Task: estimate the r2SCAN result for an extra hydrogen atom in an interstitial position near the boundary between Al$_{2}$O$_{3}$ (amorphous) and In$_{2}$O$_{3}$(001) (bixbyite) (d = 4.9 Å from interface 2 into a-Al$_{2}$O$_{3}$, bonding: 1 O (q = +1), 2 Al (q = -1)) (remark: one site in one model; one charge is only metastable; the same calculation in HSE06 missed its lab check).
Answer: +1/0 transition level above the VBM of bixbyite In$_{2}$O$_{3}$ 4.45 eV